Simulation summary

Crystal & Space group & Case & Theory & Remark & Result \\
\hline
dissociation of adsorbed MoOI$_3$ into adsorbed MoOI$_2$ and I on Si-precovered Mo(110) (14.3 Si atoms per nm²) & - & lateral cell area: 1.12 nm² & rev-vdW-DF2 & - & Mo-I distance in the transition state (breaking bond) 3.31 Å; magnitude of the transition state's imaginary frequency (rigid slab) 32 cm-1; net Bader charge on the adsorbate in the transition state -1.84 e; zero-point correction to the forward barrier 0.00 eV \\
Ca-doped SrZrO$_3$ perovskite (2 Ca replacing Sr per 8 f.u.) & - & single SQS realization in space group P21/m, no external stress, a ≤ b ≤ c in the pseudocubic frame & r2SCAN+rVV10 & not checked against measurements & lattice constant a 4.071 Å; lattice constant b 4.074 Å; lattice constant c 4.086 Å; volume per formula unit 67.75 Å³; mean bond angle at the anions that join octahedra 152.7 degrees; largest deviation of a cell angle from 90° 0.8 degrees \\
an O vacancy near the interface of amorphous HfO2 on amorphous InGaZn4O7 & - & 6.7 Å into the amorphous InGaZn4O7 from interface 1, total charge 0, reaction: the O vacancy + H2 → 2 H on its cations & r2SCAN + harmonic transition-state theory & one path at one site in one model; only H's modes are counted; no tunnelling; not checked against measurements & kinetic isotope effect on the forward rate, hydrogen over deuterium (at 125 °C) 3.6; kinetic isotope effect on the forward rate, hydrogen over deuterium (at 400 °C) 2.6; kinetic isotope effect on the reverse rate, hydrogen over deuterium (at 125 °C) 2.4; kinetic isotope effect on the reverse rate, hydrogen over deuterium (at 400 °C) 1.8 \\
gas-phase dissociative ionization e⁻ + AcOtBu → (CH3)3COC(O)CH2 + H⁺ + 2 e⁻ & - & parent molecule: tert-butyl acetate & PBE0-D3(BJ)//ωB97X-D3(BJ) & - & thermochemical threshold energy at 0 K 17.68 eV \\
gas-phase reaction SiH3(NiPr2) + H2O → SiH2(NiPr2)(OH) + H2 & - & - & ωB97M-V//PBE0-D3(BJ) & not checked against measurements; the barrier from the reactants' complex may be much higher & activation enthalpy at 298 K (one step, from separated reactants) 131.6 kJ/mol; Gibbs energy of activation at 298 K and 1 bar (one step, from separated reactants) 180 kJ/mol; Gibbs energy of activation at 500 K and 1 bar (one step, from separated reactants) 214 kJ/mol; Gibbs energy of activation at 700 K and 1 bar (one step, from separated reactants) 248 kJ/mol \\
(120) twin grain boundary in monoclinic ZrO$_2$ & - & - & DFT (r2SCAN) & from thin grains and few k-points, so it can be tenths of an eV off & highest occupied level relative to the bulk valence band maximum 0.07 eV; lowest empty level relative to the bulk conduction band minimum 0.10 eV \\
transition state of the gas-phase reaction Al(CH3CH(CH3)O)(CH3)2 + Si(OCH3)(OSiH3)3 → Al(CH3CH(CH3)O)(CH3O)(CH3) + Si(CH3)(OSiH3)3 & - & singlet path; second reactant: a molecular model of a methoxy group; surface modeled: silica & ωB97X-D3(BJ) & - & Al-C distance (breaking bond) 2.17 Å; Al-C Mayer bond order (breaking bond) 0.45; Si-O distance (breaking bond) 1.82 Å; Si-O Mayer bond order (breaking bond) 0.67; Al-O distance (forming bond) 1.80 Å; Al-O Mayer bond order (forming bond) 0.70 \\
pseudomorphic Nb overlayer on Rh(111) & - & - & DFT (PBEsol) & the same calculation in r2SCAN+rVV10 missed its lab check on wetting; the program warned about an electronic state & binding energy per atom of the first monolayer against free atoms (positive if bound) 7.63 eV \\
oxidative attack of H$_2$O$_2$ on the Si–Ge bond of the SiH$_2$(OH)–Ge(SiH$_3$)$_3$ cluster model of SiGe in water & - & 3 additional explicit water molecules, 1 M etchant, stepwise oxidation & r2SCAN-D4/SMD//B3LYP-D4 & this method missed its lab check; in ωB97M-V/SMD it lies below a neighboring minimum, so is no barrier from that side & Gibbs energy of the first transition state relative to the separated reactants (Si-O forms and H transfer, 25 °C) 55.0 kJ/mol; Gibbs energy of the second transition state relative to the separated reactants (2 H transfers, 25 °C) 52.2 kJ/mol \\
gaseous Ga(allyl)Me & - & name: (allyl)(methyl)gallium & binary-encounter-Bethe (BEB) theory on Hartree-Fock orbitals with an ωB97M-V threshold & not checked against measurements & total electron-impact ionization cross section at 50 eV 13.4 Å²; total electron-impact ionization cross section at 70 eV 13.9 Å²; total electron-impact ionization cross section at 100 eV 13.4 Å²; total electron-impact ionization cross section at 200 eV 10.6 Å²; total electron-impact ionization cross section at 500 eV 6.34 Å²; total electron-impact ionization cross section at 1000 eV 3.91 Å² \\
quartz (silica) & P3$_2$21, no. 154 & pair made of tin incorporated on the silicon sublattice and carbon incorporated on the oxygen sublattice (SnSi–CO), charge +1, spin 1/2, about C1 symmetry, nucleus: O with 1 Si at 1.61 Å and 1 Sn at 1.97 Å, 2.83 Å from the atom with the most spin & hybrid DFT (HSE06) & this charge is never the stable one & net p spin on the atom (in its PAW sphere) 0.001 electrons \\
one added water molecule (whole or as two hydroxyls) in amorphous In-Ga oxide (In:Ga = 1:5) & - & at a site beside a void where it rests at charge 0 as two hydroxyls, with O bonded to Ga at 1.85 Å, Ga at 2.17 Å, and O bonded to Ga at 1.87 Å, Ga at 1.94 Å & HISS & a learned potential made the glass; not checked against measurements, and a related check on crystals missed; one site in one model & energy as two hydroxyls less that as the whole molecule -0.10 eV \\
H/Si(100)-(2×1) (1 H on each dimer atom) & - & ordered monolayer of the alkene C10H20 (Si-H* + R-CH=CH2 → Si-CH2CH2R*, R = octyl), coverage 3.38 molecules nm⁻², 2 per surface cell & r2SCAN+rVV10 on rev-vdW-DF2 geometries & this kind of calculation missed its lab check; such changes were mostly too negative & change in work function on coating (the step in the vacuum level, with no band bending) -0.70 eV \\
gaseous B(OiPr) & - & name: isopropoxoboron & ωB97X-D3(BJ) & - & zero-point energy 2.738 eV \\
the reaction CCCHCC* → CCCCC* + H* on Al/Co-terminated CoAl(110) & - & - & RPBE//rev-vdW-DF2 & - & activation barrier from the adsorbed reactant 1.76 eV \\
gaseous Rh(OH)3⁺ & - & doublet, cation of: trihydroxorhodium & ωB97X-D3(BJ) & - & zero-point energy 1.168 eV; lowest harmonic wavenumber 199 cm-1; highest harmonic wavenumber 3722 cm-1 \\
amorphous InGaZnO$_4$ & - & O atom (neighbours Ga at 1.84 Å (which has 4 O), In at 2.06 Å (4 O), In at 2.22 Å (6 O); 2.46 Å from the defect) at an O vacancy (charge +2; the missing O was bonded to 2 In and 1 Ga; nearest metals Ga at 2.1 Å, In at 2.5 Å, In at 2.5 Å, Ga at 2.6 Å and Ga at 3.3 Å), broadening = 1 eV, energy calibrated to expt. ZnO peak & LAK with a full core hole on r2SCAN geometries & such values missed their lab check; a learned potential made the glass & onset of the O K-edge absorption (where the cross-section reaches 0.25 Mb) 531.58 eV; centroid of the O K-edge absorption (over 528 to 548 eV) 538.10 eV; peak energy of the O K-edge absorption (1st of 2 peaks) 535.5 eV; peak energy of the O K-edge absorption (2nd of 2 peaks) 540.3 eV \\
germanium-doped Hf$_{0.5}$Zr$_{0.5}$O$_2$, monoclinic P21/c polymorph, 6.25% cation-site doping & - & lattice-matched to the polar phase's (001) plane under -3% biaxial strain, own minimum-energy orientation, cation disorder from a single Hf$_{15}$Zr$_{15}$Ge$_2$O$_{64}$ SQS & HSE06 on r2SCAN+rVV10 geometries & not checked against measurements & energy relative to the polar Pca21 film -66.5 meV per formula unit \\
the gas-phase ligand exchange Ti(CH3)Cl3 + AlH3 → TiH(CH3)Cl2 + AlH2Cl & - & - & collision-limit rate theory on PBE0-D3(BJ)//ωB97X-D3(BJ) & not checked against measurements; no saddle was found, and the real rate may be far lower & log10 of an upper bound on the rate constant in cm³ molecule⁻¹ s⁻¹ (100 °C, high-pressure limit) -12.1; log10 of an upper bound on the rate constant in cm³ molecule⁻¹ s⁻¹ (200 °C, high-pressure limit) -11.2; log10 of an upper bound on the rate constant in cm³ molecule⁻¹ s⁻¹ (300 °C, high-pressure limit) -10.6; log10 of an upper bound on the rate constant in cm³ molecule⁻¹ s⁻¹ (400 °C, high-pressure limit) -10.1 \\
bare Ru(0001) versus amorphous HfO2 with 6.7 OH per nm² & - & initial uptake of tetrakis(tert-butoxo)hafnium after the inhibitor butanal (100 Pa; a layer with a one-molecule gap in each cell wherever it stays), precursor at 10 Pa & transition-state theory on r2SCAN+rVV10 (no better than guessing on published processes) & this method missed its lab check on sticking probabilities; first steps on ideal surfaces, not a film's selectivity; one patch of a glass that a learned potential made; this approach missed its lab check on selectivity; uptake on HfO2 is rough; uptake on Ru(0001) may be too high & log10 of the uptake rate on Ru(0001) over that on HfO2 (150 °C) -4.1; log10 of the uptake rate on Ru(0001) over that on HfO2 (250 °C) -5.2; log10 of the uptake rate on Ru(0001) over that on HfO2 (350 °C) -5.8 \\
interstitial O$_2$ in amorphous InGaZnO_x (In:Ga:Zn = 2:1:3) & - & cavity-adjacent site, triplet η¹-O$_2$ on In when q = 0, r(In–O) = 2.63 Å, terminal O not metal-coordinated, E$_C$ − E$_F$ = 0, relative to O$_2$(g) & HSE06 (relaxed in HSE06) & a learned potential made the glass; not checked against measurements, and a related check on crystals missed; without dispersion; one site in one model & formation energy (charge 0) 1.86 eV; formation energy (charge -1) 1.11 eV; formation energy (charge -2) 0.45 eV \\
the product complex of the gas-phase ligand exchange Nb((CH3)3CN)(N(CH3)2)3 + Al(CH3)3 → Nb((CH3)3CN)(N(CH3)2)2(CH3) + Al(N(CH3)2)(CH3)2 & - & singlet & PBE0-D3(BJ)//ωB97X-D3(BJ) & not checked against measurements & enthalpy at 298 K relative to the separated reactants -150.8 kJ/mol \\
amorphous In-Ga-Zn-O (In:Ga:Zn = 3:2:1) & - & In atom (bonded to 5 O; 3.68 Å from the defect) at interstitial H (charge +1; as a hydroxyl; nearest metals Ga at 2.4 Å, In at 2.6 Å, In at 2.9 Å, In at 2.9 Å and In at 3.1 Å) & HSE06 on r2SCAN geometries & such values missed their lab check, which had only other elements; a learned potential made the glass; includes a lasting rearrangement of the glass & quadrupole coupling C_Q of ¹¹⁵In -428 MHz \\
c-indium oxide & - & palladium incorporated on the indium sublattice (PdIn), most stable configuration of each charge state & hybrid DFT (HSE06) & not checked against measurements & change in formation energy at a hydrostatic volume change of -1.5% (charge +1, Fermi level at the valence band top) -108 meV; change in formation energy at a hydrostatic volume change of +1.5% (charge +1, Fermi level at the valence band top) 103 meV; change in formation energy at -2% biaxial strain in the (001) plane in the most favourable orientation (charge +1, Fermi level at the valence band top) -112 meV; change in formation energy at +2% biaxial strain in the (001) plane in the most favourable orientation (charge +1, Fermi level at the valence band top) 172 meV; change in formation energy at -1% strain under uniaxial stress along [110] in the most favourable orientation (charge +1, Fermi level at the valence band top) -27 meV; change in formation energy at +1% strain under uniaxial stress along [110] in the most favourable orientation (charge +1, Fermi level at the valence band top) 18 meV \\
cleavage of the Ge(SH)$_3$–SH bond in gas-phase Ge(SH)$_4$ & - & - & r2SCAN-D4//ωB97X-D3(BJ) & not checked against measurements & bond dissociation energy at 0 K 2.92 eV \\
Ge & Fd-3m & in tension along [221], other stresses relaxed & HSE06 on r2SCAN geometries & the same calculation in r2SCAN missed its lab check; a rough estimate, from a coarse k-mesh & ideal tensile strength (estimated at r2SCAN's peak strain) 14.8 GPa \\
cyclo-C(CHCH$_3$)CHCHCHCH adsorption structure on NiAl(110) with Al/Ni surface termination & - & - & optB88-vdW//rev-vdW-DF2 & the same calculation in rev-vdW-DF2 missed its lab check & adsorption energy (negative if bound) -1.26 eV; formation energy (against CH4(g) and H2(g)) 6.96 eV \\
Nb-doped polar orthorhombic (Pca2_1) Hf$_{0.5}$Zr$_{0.5}$O$_2$ with Nb on 12.5% of the cation sites and compensating vacancies on 3.12% of the cation sites & - & unstressed, one Zr$_{14}$Hf$_{13}$Nb$_4$O$_{64}$ SQS, uniform polarization inversion, SA-type oxygen displacement across the cation planes, Pbcm structure on the path & DFT (r2SCAN) & the same calculation in r2SCAN+rVV10 missed its lab check; real films switch at far lower fields & intrinsic coercive field from the path's steepest slope (forward) 16.8 MV/cm; intrinsic coercive field from the path's steepest slope (backward) 19.8 MV/cm \\
isolated slab with 8 metal-atom layers built from bulk ferroelectric Pca21 HfO$_2$ in the (110) orientation & - & polar axis along c, each face with 3 extra O in peroxide form per 36 Å² surface cell & r2SCAN+rVV10 & the same calculation in HSE06 missed its lab check; the k-mesh can miss a band edge & ionisation energy (from the bulk band edge, face with the higher vacuum level) 8.71 eV; ionisation energy (from the bulk band edge, face with the lower vacuum level) 8.26 eV \\
zinc-blende GaSb & F-43m & Cr on Ga's site & hybrid DFT (HSE06) & - & distance from the Cr atom to its nearest neighbour, Sb (charge 0) 2.65 Å; displacement of the Cr atom from the lattice site (charge 0) 0.02 Å; distance from the Cr atom to its nearest neighbour, Sb (charge -1) 2.65 Å; displacement of the Cr atom from the lattice site (charge -1) 0.03 Å; distance from the Cr atom to its nearest neighbour, Sb (charge -2) 2.62 Å; displacement of the Cr atom from the lattice site (charge -2) 0.11 Å \\
O vacancy near an interface of the HfO$_2$/SiO$_2$/Si(001) stack & - & 2.6 Å into the amorphous SiO2 from interface 4, the lower (001) face of Si against SiO2, at a site bonded to 2 Si, Fermi level at the VBM of Si, against O2 molecules & HISS & one site in one model; not converged with the cell's size; not checked against measurements & formation energy (charge +2) 7.16 eV; formation energy (charge +1) 6.77 eV \\
single adatom of Al at a step of type A (square microfacet) on Ru(0001) & - & - & RPBE & - & energy at the step's foot relative to the terrace -1.087 eV \\